Calculated properties

HSE06 run on wurtzite AlN (P63mc), C on N's site next to Si on Al's site, in its lowest form at each charge (remark: the pair may not be bound; not checked against measurements) finished: transition level above the valence band top at a hydrostatic volume change of -1.5% (+2/+1) = 0.015 eV, transition level above the valence band top at a hydrostatic volume change of +1.5% (+2/+1) = 0.082 eV, transition level above the valence band top at -2% biaxial strain in the (001) plane (+2/+1) = 0.204 eV, transition level above the valence band top at -1% strain under uniaxial stress along [100] in the most favourable orientation (+2/+1) = 0.124 eV, transition level above the valence band top at +1% strain under uniaxial stress along [100] in the most favourable orientation (+2/+1) = 0.043 eV
a mean-field microkinetic model on rev-vdW-DF2 (worse than guessing on published processes) run on thermal ALD of CoAl on Al/Co-terminated CoAl(110) from CoCp2, then Al(C2H5)3, doses: 10 Pa for 2 s then 100 Pa for 10 s, with 5 s purges (remark: this model missed its lab check; the model has no sink for the precursor's carbon, so any that stays limits growth; no growth of CoAl, with solid C favoured; that may be false, as this functional puts deposition too far uphill) finished: net Al growth per cycle (100 °C) = 0.00 atoms/nm², net Co growth per cycle (100 °C) = 0.00 atoms/nm², net Al growth per cycle (300 °C) = 0.00 atoms/nm², net Co growth per cycle (300 °C) = 0.00 atoms/nm², net Al growth per cycle (400 °C) = 0.00 atoms/nm², net Co growth per cycle (400 °C) = 0.00 atoms/nm²
r2SCAN-D4/SMD//B3LYP-D4 run on Ga–N bond cleavage in Ga(OH)2(H2O)-NHGa(OH)2(H2O) (a cluster model of GaN) by HF together with H3O⁺ in aqueous solution, pathway with the new ligand coordinating to the metal first, 3 additional explicit waters, preformed etchant complex at 1 mol/L (remark: this method missed its lab check; the metal has fewer neighbors than in many solids, so may react far more easily than its film; the metal may hold too few waters; ωB97M-V's barriers on metals are below measured ones; forms with a further bridge, which can be much lower, were left out) finished: Gibbs energy barrier at 25 °C (largest rise from the reactants or any minimum reached first) = 77.5 kJ/mol, log10 of the Eyring rate per bond in s⁻¹ (25 °C, 1 mol/L of preassociated etchant) = -0.8
HSE06 run on cubic InAs (F-43m), molybdenum interstitial defect (Mo_i) (remark: a lower state may be missing; spin-orbit coupling matters here, and is left out; less sure for a partly filled d or f shell; a charge may not be stable; this method missed its lab check) finished: transition level above valence band (+3/+2) = 0.06 eV, transition level below conduction band (+3/+2) = 0.37 eV, transition level above valence band (+2/+1) = 0.23 eV, transition level below conduction band (+2/+1) = 0.19 eV
LDA run on polar orthorhombic (Pca21) ZrO2 with Mg on 3.12% of the cation sites and W on 3.12% of the cation sites, unstressed, one Zr30MgWO64 special quasi-random structure, single-domain, long axis labelled 1, positive 3 along the polarization relative to the fluorite parent phase (remark: not checked against measurements) finished: piezoelectric constant e33 = -1.80 C/m², piezoelectric constant e31 = -1.44 C/m², piezoelectric constant e32 = -1.72 C/m², piezoelectric constant e15 = -0.21 C/m², piezoelectric constant e24 = 0.77 C/m²
LAK run on Ti4P3 (I-43d), cell and coordinates from the r²SCAN meta-GGA finished: product ρλ of resistivity and mean free path (constant mean free path) = 16.3 ×10⁻¹⁶ Ω m²
transition-state theory on r2SCAN-D4//PBE0-D3(BJ) run on gas-phase reaction SbH2Et → SbH3 + C2H4 (remark: not checked against measurements) finished: log10 of the high-pressure rate constant in s⁻¹ (200 °C) = -11.2, log10 of the high-pressure rate constant in s⁻¹ (300 °C) = -6.9, log10 of the high-pressure rate constant in s⁻¹ (400 °C) = -3.8
harmonic transition-state theory on RPBE//rev-vdW-DF2 run on the reaction SiH2Cl2* → SiH2Cl* + Cl* on Si-terminated C54-TiSi2(111) precovered with 8.8 Br per nm², 1.36 nm² cell (remark: the surface itself rearranges; an adsorbed state may be short-lived; the layer has a lower arrangement that the search missed; counts from the reactant's rearranged layer; the top may be too high, as its layer is in a higher form than the reactant's; the search may have missed a lower arrangement of the layer; may include a further rebuilding of the surface; the layer is metastable; only an estimate, as no saddle converged) finished: log10 of the backward rate constant in s⁻¹ (300 °C, per site at unit coverages) = -9.2